First-principles data

## cubic indium sesquioxide, point defect Os_In, charge +3, spin 1, on the In site with 6 O at a mean 2.19 Å, about C2 symmetry, nucleus: In with 6 O at 2.13 to 2.41 Å, 3.43 Å from the atom with the most spin, mean of 2 alike
HSE06 results
remark: the isotropic part lacks core polarization
isotropic part of the ¹¹⁵In hyperfine interaction: 42.7 MHz
axial component of the ¹¹⁵In hyperfine tensor, (A∥ − a_iso)/2: 1.96 MHz

## indium gallium zinc oxide [P2/m, no. 10], F_i-Li_Zn associate, Ga and Zn ordered in rows, charge -1, spin 1/2, about C1 symmetry, nucleus: In with 6 O at 2.14 to 2.23 Å, 5.04 Å from the atom with the most spin
DD-PBE0 on HSE06 geometries results
remark: the isotropic part lacks core polarization
isotropic part of the ¹¹⁵In hyperfine interaction: -3.76 MHz
axial component of the ¹¹⁵In hyperfine tensor, (A∥ − a_iso)/2: 0.17 MHz

## cubic indium(III) phosphide [F-43m, no. 216], H_i-V_P associate, charge +1, spin 1/2, about Cs symmetry, nucleus: In with 4 P at 2.55 to 2.56 Å, 4.23 Å from the atom with the most spin, mean of 2 alike
PBEsol on HSE06 geometries results
remark: this charge is never the stable one; the isotropic part lacks core polarization
isotropic part of the ¹¹⁵In hyperfine interaction: 153 MHz
axial component of the ¹¹⁵In hyperfine tensor, (A∥ − a_iso)/2: 7.05 MHz

## HfO2 [Pca21], In on Hf's site, charge +1, spin 1, about C1 symmetry, nucleus: In with 7 O at 2.06 to 2.44 Å, part of the defect, 2.33 Å from the atom with the most spin
r2SCAN on HSE06 geometries results
remark: a lower, rearranged state exists; the electron may be partly the host's own; the isotropic part lacks core polarization
isotropic part of the ¹¹⁵In hyperfine interaction: -84.6 MHz
axial component of the ¹¹⁵In hyperfine tensor, (A∥ − a_iso)/2: 0.90 MHz